Simulation summary

Task: estimate the HSE06 result for Hf2TiSiO8 (I-4m2) (remark: doubtful: it includes the strain energy of another functional's geometry).
Answer: energy relative to the composition-weighted average of HfSiO4 and HfTiO4 in their I41/amd forms 9.964 meV/atom